Calculations on an interstitial H2O (molecular or as 2 OH) in a-In-Ga-Zn-O with In:Ga:Zn = 2:1:1 (at a site beside a void where it rests at charge 0 as two hydroxyls, with O bonded to Ga at 1.86 Å, Zn at 1.95 Å, and O bonded to Ga at 2.03 Å, Zn at 2.05 Å, In at 2.21 Å) with HSE06 (relaxed in HSE06) (remark: a learned potential made the glass; not checked against measurements, and a related check on crystals missed; one site in one model) yield an energy of the dissociated state (two OH groups) relative to the molecular state of -0.66 eV. Calculations on (cyclopentadienyl)trimethoxohafnium adsorbed on a full inhibitor layer of bis(dimethylamino)dimethylsilane (bound by SiMe2(NMe2)2 → SiC6H17N2* + ½ H2; 1.9 per nm²), less one molecule per cell, on Ru (0001), bare (1.57 nm² cell) with optB88-vdW//r²SCAN+rVV10 (remark: not checked against measurements) yield a ΔE_ads for the molecularly adsorbed state (negative = stable) of -1.33 eV. With HSE06 on r²SCAN geometries, we obtain for an O atom (bonded to 2 In, 1 Ga and 1 Zn; to 2 In and 1 Ga without the defect; 3.58 Å from the defect) at interstitial H (charge +1; as a hydroxyl; nearest metals In at 2.6 Å, In at 2.7 Å, Zn at 3.0 Å, Zn at 3.6 Å and Zn at 3.8 Å) in low-density amorphous InGaZnO4 (4.75 g/cm³) (remark: such values missed their lab check; a learned potential made the glass) a ¹⁷O quadrupole coupling constant (C_Q) of -3.84 MHz. Calculations on yttrium-doped tetragonal HfO2 (P42/nmc), 6.25% of cation sites, with O vacancies on 1.56% (compensating) plus 1.56% (uncompensated) of O sites (stress-free, one quasi-random Hf30Y2O62 cell) with LDA (remark: the same calculation in r2SCAN+rVV10 missed its lab check; the atoms moved further after the cell was relaxed, which leaves some stress) yield a mean static k value at fixed strain of 42.3, a minimum principal static dielectric constant (clamped, constant strain) of 22.2, a second-largest principal static permittivity at constant strain of 46.5 and a largest principal low-frequency dielectric constant, clamped (fixed strain) of 58.1. With r2SCAN, we obtain for cleavage along the (110) plane of AlAs (aluminum arsenide) [F-43m] (cut between atomic planes 2.01 Å apart, with Al and As outermost on both sides) an unrelaxed E_sep (opening δ = 0.15 Å) of 0.068 J m⁻², an unrelaxed E_sep (opening δ = 0.3 Å) of 0.236 J m⁻², an unrelaxed E_sep (opening δ = 0.45 Å) of 0.463 J m⁻², an unrelaxed E_sep (opening δ = 0.6 Å) of 0.718 J m⁻², an unrelaxed E_sep (opening δ = 0.66 Å) of 0.823 J m⁻² and an unrelaxed E_sep (opening δ = 0.8 Å) of 1.066 J m⁻². Calculations on a vacancy of C in 3C-SiC [F-43m] (3C polytype, charge +1, spin 1/2, about Cs symmetry, nucleus: Si with 3 C at 1.86 to 1.90 Å, 3.22 Å from the atom with the most spin, mean of 2 alike) with HSE06 (remark: the isotropic part lacks core polarization) yield a smallest-magnitude principal value of the ²⁹Si hyperfine tensor of -97.9 MHz, a ²⁹Si principal hyperfine coupling constant (intermediate in magnitude) of -100 MHz and a ²⁹Si principal hyperfine coupling constant of largest magnitude of -150 MHz. Calculations on Cl substituting for Sc at the Σ3 (112)[1-10] symmetric tilt grain boundary in L12 Al3Sc (0.61 solute atoms per nm²) with PBEsol + Landauer transport (remark: the same calculation in r2SCAN missed its lab check on pure metals' clean boundaries; may not be converged) yield a solute-induced increase in specific grain boundary resistance of 0.070 fΩ m², an area-specific resistance of 1.80 fΩ m², a mean reflection coefficient for electrons of 50.5 % and a Landauer conductance per unit area of 0.2798 ×10¹⁵ S/m². With r2SCAN, we obtain for V_O in a TiN(111)/m-HfO2(001)/TiN(111) stack (4.5 Å from the electrode's outer plane at interface 1, in the monoclinic HfO2, at a site bonded to 3 Hf, 6.3×10¹³ per cm²) (remark: one site in one model; not checked against measurements) a formation energy with EF at the electrode Fermi level, relative to O2 molecules of 6.76 eV, an electrode scavenging energy for this O, substituting an interior N that is pushed to or towards the interface, negative if favorable of 6.68 eV, a ΔE(O at this site + existing V_N in electrode → O on the N site), negative if downhill of 1.92 eV and a reaction energy for moving this site's oxygen atom to the nearer interface (negative = exothermic) of 1.41 eV. Calculations on gaseous SbOCl (name: chlorooxoantimony) with binary-encounter-Bethe (BEB) theory on Hartree-Fock orbitals with an ωB97M-V threshold (remark: not checked against measurements) yield a Maxwellian-averaged ionization rate coefficient at an electron temperature of 2 eV of 1.8e-16 m³/s, a Maxwellian-averaged ionization rate coefficient at an electron temperature of 3 eV of 1.6e-15 m³/s, a Maxwellian-averaged ionization rate coefficient at an electron temperature of 5 eV of 1.1e-14 m³/s and a Maxwellian-averaged ionization rate coefficient at an electron temperature of 10 eV of 5.9e-14 m³/s. With r²SCAN+rVV10, we obtain for a vacuum-separated HfO2 (011) slab containing 8 cation planes and constructed from the non-centrosymmetric orthorhombic structure (space group Pca2_1) (polar axis c, at +3% biaxial strain, bare, faces named by its polarization as cut) (remark: this method missed its lab check; the film left that phase as it relaxed, and what it became depends on the search) a (d_1,2 − d_bulk)/d_bulk for cation planes numbered from the +P face of -40.6 %, a (d_2,3 − d_bulk)/d_bulk for cation planes numbered from the +P face of 44.9 %, a (d_3,4 − d_bulk)/d_bulk for cation planes numbered from the +P face of -33.2 %, a (d_4,5 − d_bulk)/d_bulk for cation planes numbered from the +P face of 40.2 %, a (d_5,6 − d_bulk)/d_bulk for cation planes numbered from the +P face of -33.2 % and a (d_6,7 − d_bulk)/d_bulk for cation planes numbered from the +P face of 44.9 %. With transition-state theory on rev-vdW-DF2//r²SCAN+rVV10, we obtain for the reaction SnCl4 → SnCl3* + Cl* on p(2×2) asymmetric-dimer structure of clean Si(100) (1.18 nm² cell, gas at 10 Pa) (remark: this method missed its lab check on sticking probabilities; a lower, reacted state exists; an upper limit; no saddle was found) a log10 of the reaction probability per surface collision at 250 °C of 0.0. Calculations on wurtzite ZnO with Li on 25% of the cation sites and Ga on 25% of the cation sites (stress-free, one quasi-random Zn24Li12Ga12O48 cell) with LDA (remark: not checked against measurements) yield a k_t² of 9.9 %. Calculations on a zero-bias MIM junction of FE Hf0.5Zr0.5O2(001) (Pca2_1) with Mo(110) on both sides (8 cation planes thick, ordered alloy, at +2% biaxial strain, bcc Mo strained to fit the film, abrupt single-domain model, polarization counted from cubic fluorite) with PBEsol on r²SCAN+rVV10 geometries (remark: the same calculation in r2SCAN+rVV10 missed its lab check; includes any change in the interface's bonding) yield a ΔφBn on switching P from pointing toward the electrode to pointing away from it of 0.09 eV. With a collision-limit estimate on ωB97M(2)//PBE0-D3(BJ), we obtain for the gas-phase reaction In(NEtMe)3 → In(NEtMe)2 + NEtMe (remark: not checked against measurements) a log10(k∞,max/s⁻¹) at 200 °C of -5.8, a log10(k∞,max/s⁻¹) at 300 °C of -1.3 and a log10(k∞,max/s⁻¹) at 400 °C of 1.9. Calculations on an O atom (bonded to 1 In and 3 Zn; 3.56 Å from the defect) at interstitial H (charge +1; as a hydroxyl; nearest metals Zn at 2.4 Å, Zn at 2.6 Å, Zn at 2.6 Å, In at 2.7 Å and In at 2.8 Å) in indium zinc oxide (amorphous, 1 In per 2 Zn) with r2SCAN (remark: such values missed their lab check; a learned potential made the glass) yield a ¹⁷O quadrupole coupling constant (C_Q) of 2.07 MHz and an EFG asymmetry parameter η of 0.56. Calculations on a Cl atom (bonded to 3 Zn of the surface) of the adsorbed product of the step MoO2Cl* → MoO2* + Cl* (earlier: MoO2Cl2 dissociates at its bond to Cl) on clean wz-ZnO(10-10) surface (coverage 0.75 per nm²) with HSE06 ΔSCF on r²SCAN+rVV10 geometries (remark: its lab check passed, but had no case like this; the product may have lower forms) yield a Cl 2p3/2 binding energy (referenced to the vacuum level of the adsorbate-free surface, calibrated to one measured line) of 204.47 eV. Calculations on a C atom (in C9H17N2O3Zr; bonded to H, O and 2 C; one of 2 alike) of the adsorbed product of the step O-Zr(C5H5)(NMe2)2* + O3 → O-Zr(NMe2)2(C5H5O3)* (earlier: ZrCp(NMe2)3 binds at O-H and loses NMe2 as HNMe2) on ZrO2(-111) (monoclinic, hydroxylated, bridging OH at 4.5 nm⁻²) (coverage 0.75 per nm²) with r²SCAN on r²SCAN+rVV10 geometries (remark: the product may have lower forms) yield a ground-state Bader charge of C of 0.45 e, a Q_Bader of C (final state, incl. core-hole charge) of -0.56 e, a core-hole-induced increase in the adsorbate's Bader electron count (overestimates CT) of 0.14 and a spread of the C 1s initial-state shifts across like atoms (highest minus lowest) of 0.05 eV. With PBEsol, we obtain for LaAlO3 (perovskite) ((001) film at -2% biaxial strain, space group I4/mcm, pseudocubic axes a ≤ b) (remark: the same calculation in PBEsol on the r2SCAN+rVV10 structure missed its lab check) a high-frequency dielectric constant along a of 4.71, an optical dielectric constant along the b axis of 4.71 and an optical permittivity ε∞ along c of 4.92. With BEEF-vdW on rescaled rev-vdW-DF2 geometries, we obtain for substitutional Cu on one Si site 1.4 Å below the Si-terminated NiSi2(111) surface (remark: the same calculation in rev-vdW-DF2 missed its lab check on pure metals) a substitution energy of Cu for Si relative to bulk Cu and bulk Si of 0.22 eV and a segregation energy relative to the equivalent site 4.6 Å below the surface (negative if this site is favored) of 0.44 eV. Calculations on P bound to the Si vacancy in TiSi2 (titanium silicide) [Fddd] (P next to 5 Ti and 9 Si, including the vacancy's formation, P taken from P2 gas, removed Si referred to the pure element) with r²SCAN+rVV10 on rescaled r²SCAN geometries (remark: not checked against measurements) yield a solution energy without ZPE correction of -1.62 eV and a ZPE-corrected solution energy (ZPE from r2SCAN) of -1.60 eV. With r²SCAN+rVV10, we obtain for tetragonal (P42/nmc) Hf0.5Zr0.5O2 with Ce on 6.25% of the cation sites (clamped to the polar phase's (001) plane at -2% biaxial strain, in its own lowest orientation, one quasi-random Hf15Zr15Ce2O64 cell) an effective coordination number of cerium of 7.7, a mean Ce bond length of 2.279 Å, an effective coordination number of hafnium of 6.7, a mean Hf bond length of 2.134 Å, an effective coordination number of zirconium of 7.0 and a mean Zr bond length of 2.154 Å. With HSE06, we obtain for the point defect Ta_Si in β-Si3N4 (charge 0, spin 1/2, about Cs symmetry, nucleus: N with 3 Si at 1.74 to 1.76 Å, 3.16 Å from the atom with the most spin) an a_iso(¹⁴N) of 9.71 MHz, a ¹⁴N dipolar HFCC A_dip (A∥ = A_iso + 2A_dip) of 0.84 MHz, a ¹⁴N nuclear quadrupole coupling constant of -2.26 MHz, an EFG asymmetry parameter η of 0.26, a N↑ − N↓ in the atom's Voronoi cell of 0.028 electrons and a s-orbital spin population in the atom's PAW sphere of 0.003 electrons. With scalar-relativistic LDA, we obtain for the In + Hg system (two neutral atoms in free space) (lowest electronic state found, spin-unrestricted) (remark: unlike r2SCAN's) a N↑ − N↓ at 0.6 Å separation of 3 and a N↑ − N↓ at 1.2 Å separation of 1. Calculations on gaseous FCO⁻ (singlet, much stretched, anion of: fluoroformyl radical) with ωB97X-D3(BJ) yield an interatomic distance d(C-O) of 1.159 Å, an interatomic distance d(C-F) of 1.882 Å and an angle subtended at C by F and O of 106 deg.